bulk solid phase of La₂O₃ (P-3m1), etch reaction 1/2 La2O3(s) + 3 HCl(g) + pyridine(g) → LaCl3(py)(g) + 1.5 H2O(g) (py = pyridine) by HSE06-D3(BJ)//r²SCAN+rVV10 (remark: only r2SCAN+rVV10 has a lab check's verdict) => ΔE_overall per atom removed -0.80 eV
bulk solid phase of CoF₂ (P42/mnm), etch reaction CoF2(s) + Hhfac(g) → CoF(hfac)(g) + HF(g) by RPBE//r²SCAN+rVV10 (remark: only r2SCAN+rVV10 has a lab check's verdict) => ΔE_overall per atom removed 0.89 eV
bulk ZrF4 (C2/c), etch reaction ZrF4(s) + 2 CH3CN(g) → ZrF4(CH3CN)2(g) by ωB97M-V//r²SCAN+rVV10 (remark: only r2SCAN+rVV10 has a lab check's verdict) => ΔE_overall per atom removed 1.34 eV
fluorinated m-ZrO₂(1̄11) with 18.0 F/nm², reaction Zr* + 4 F* + 3 HBr(g) → Zr vacancy + ZrFBr3(g) + 3 HF(g) at a top Zr atom (originally bonded to 6 F; already out on the surface, 6.4 Å from its lattice site), 1.33 nm² supercell with the surface rebuilt by RPBE//r²SCAN+rVV10 (remark: r2SCAN+rVV10 missed its lab check on which materials etch; the surface has many rebuilt forms, and lower ones may exist; the surface is metastable, as it has a lower form) => ΔE_overall per atom removed 1.60 eV
bulk Ni (Fm-3m), etch reaction Ni(s) + 3 PF3(g) → Ni(PF3)3(g) by r²SCAN+rVV10 => ΔE_overall per atom removed -0.75 eV
β-ZrF₄(100) + 1 ZrF₄ unit, reaction Zr* + 4 F* + 2 SiH4(g) → ZrH2F2(g) + 2 SiH3F(g) at the added Zr atom (originally bonded to 6 F), 1.54 nm² supercell by rev-vdW-DF2//r²SCAN+rVV10 (remark: r2SCAN+rVV10 missed its lab check on which materials etch) => ΔE_overall per atom removed 3.69 eV
amorphous HfOF2, reaction Hf* + 4 F* + C2H6(g) → Hf vacancy + HfF3(C2H5)(g) + HF(g) at a top Hf atom (originally bonded to 6 F), 1.39 nm² cell by HSE06-D3(BJ)//r²SCAN+rVV10 (remark: r2SCAN+rVV10 missed its lab check on which materials etch; one site of one small amorphous model) => ΔE_overall per atom removed 4.78 eV
bulk solid phase of LaCl₃ (P63/m), etch reaction LaCl3(s) + dmpe(g) → LaCl3(dmpe)(g) (dmpe = 1,2-bis(dimethylphosphino)ethane) by ωB97M-V//r²SCAN+rVV10 (remark: only r2SCAN+rVV10 has a lab check's verdict) => ΔE_overall per atom removed 1.84 eV
β-PbF₂ (111) facet, reaction Pb* + 2 F* + 2 PMe3(g) → Pb vacancy + PbF2(PMe3)2(g) at a top Pb atom (originally bonded to 7 F), 1.35 nm² supercell by rev-vdW-DF2//r²SCAN+rVV10 (remark: not checked against measurements; the vacancy's form may be peculiar to r2SCAN+rVV10) => ΔE_overall per atom removed 1.91 eV
ScF₃(100) surface at a six-coordinate site, reaction Sc* + 3 F* + SiI4(g) → Sc vacancy + ScF2I(g) + SiFI3(g) at a top Sc atom (originally bonded to 6 F), 1.62 nm² supercell by HSE06-D3(BJ)//r²SCAN+rVV10 (remark: r2SCAN+rVV10 missed its lab check on which materials etch; includes a rearrangement of the surface; the vacancy's form may be peculiar to r2SCAN+rVV10) => ΔE_overall per atom removed 4.78 eV
bulk solid phase of MgF₂ (P42/mnm), etch reaction MgF2(s) + iPrOH(g) → MgF(OiPr)(g) + HF(g) by r²SCAN+rVV10 => ΔE_overall per atom removed 5.03 eV
(001) SnF₄, reaction Sn* + 4 F* + 2 H(Me2amd)(g) → Sn vacancy + SnF2(Me2amd)2(g) + 2 HF(g) (Me2amd = N,N'-dimethylacetamidinate) at a top Sn atom (originally bonded to 6 F), 1.65 nm² supercell by RPBE//r²SCAN+rVV10 (remark: r2SCAN+rVV10 missed its lab check on which materials etch) => ΔE_overall per atom removed 1.28 eV
LaF3(0001), reaction La* + 3 F* + CF3COOH(g) → La vacancy + LaF2(CF3COO)(g) + HF(g) at a top La atom (originally bonded to 9 F), 1.33 nm² cell by RPBE//r²SCAN+rVV10 (remark: r2SCAN+rVV10 missed its lab check on which materials etch) => ΔE_overall per atom removed 2.94 eV
bare (0001) surface of α-Al₂O₃, reaction Al* + 3 HCl(g) + 2 N2H4(g) → Al vacancy holding 3 H + AlCl3(N2H4)2(g) at a top Al atom (originally bonded to 3 O), 1.37 nm² supercell by ωB97M-V//r²SCAN+rVV10 (remark: not checked against measurements) => ΔE_overall per atom removed -4.09 eV
bulk Ga2O3 (C2/m), etch reaction 1/2 Ga2O3(s) + 3 HCl(g) + THF(g) → GaCl3(THF)(g) + 1.5 H2O(g) by RPBE//r²SCAN+rVV10 (remark: only r2SCAN+rVV10 has a lab check's verdict) => ΔE_overall per atom removed -1.67 eV
bulk solid phase of BaF₂ (Fm-3m), etch reaction BaF2(s) + pyridine(g) → BaF2(py)(g) (py = pyridine) by RPBE//r²SCAN+rVV10 (remark: only r2SCAN+rVV10 has a lab check's verdict) => ΔE_overall per atom removed 2.26 eV
CoCl₂(101̄4) surface with one added formula unit of CoCl₂, reaction Co* + 2 Cl* + 2 HCOOH(g) → Co(HCOO)2(g) + 2 HCl(g) at the added Co atom (originally bonded to 4 Cl), 1.49 nm² supercell by r²SCAN+rVV10 (remark: this method missed its lab check on which materials etch) => ΔE_overall per atom removed 1.78 eV
fivefold site of FeF₃(011̄2), reaction Fe* + 3 F* + SiCl4(g) → Fe vacancy + FeF2Cl(g) + SiFCl3(g) at a top Fe atom (originally bonded to 5 F), 1.33 nm² supercell by rev-vdW-DF2//r²SCAN+rVV10 (remark: r2SCAN+rVV10 missed its lab check on which materials etch) => ΔE_overall per atom removed 3.10 eV
bulk InF3 (R-3c), etch reaction InF3(s) + 3 Htfac(g) → In(tfac)3(g) + 3 HF(g) (tfac = trifluoroacetylacetonate) by ωB97M-V//r²SCAN+rVV10 (remark: only r2SCAN+rVV10 has a lab check's verdict) => ΔE_overall per atom removed 1.55 eV
Y₂O₃(111) (bixbyite, Ia-3, fluorinated surface, 3.1 F/nm²), reaction Y* + 3 F* + 2 HCOOH(g) → Y vacancy + YF(HCOO)2(g) + 2 HF(g) at a top Y atom (originally bonded to 3 O and 3 F), 1.94 nm² supercell by ωB97M-V//r²SCAN+rVV10 (remark: r2SCAN+rVV10 missed its lab check on which materials etch) => ΔE_overall per atom removed 8.38 eV
fivefold site of GaF₃(011̄2), reaction Ga* + 3 F* + 2 PEt3(g) → Ga vacancy + GaF3(PEt3)2(g) at a top Ga atom (originally bonded to 5 F), 2.01 nm² supercell by r²SCAN+rVV10 (remark: not checked against measurements) => ΔE_overall per atom removed 1.93 eV
(101̄4) MnCl₂, reaction Mn* + 2 Cl* + dmpe(g) → Mn vacancy + MnCl2(dmpe)(g) (dmpe = 1,2-bis(dimethylphosphino)ethane) at a top Mn atom (originally bonded to 5 Cl), 1.58 nm² supercell by HSE06-D3(BJ)//r²SCAN+rVV10 (remark: not checked against measurements) => ΔE_overall per atom removed 1.08 eV
fluorinated anatase TiO2(101), with 10.3 F per nm², reaction Ti* + 4 F* + 3 H(Me2amd)(g) → Ti vacancy + TiF(Me2amd)3(g) + 3 HF(g) (Me2amd = N,N'-dimethylacetamidinate) at a top Ti atom (originally bonded to 4 O and 2 F), 1.16 nm² cell by HSE06-D3(BJ)//r²SCAN+rVV10 (remark: r2SCAN+rVV10 missed its lab check on which materials etch) => ΔE_overall per atom removed 5.36 eV
bulk-phase Fe (Im-3m), etch reaction Fe(s) + 2 HCl(g) + 2 NH3(g) → FeCl2(NH3)2(g) + H2(g) by RPBE//r²SCAN+rVV10 (remark: only r2SCAN+rVV10 has a lab check's verdict) => ΔE_overall per atom removed -1.00 eV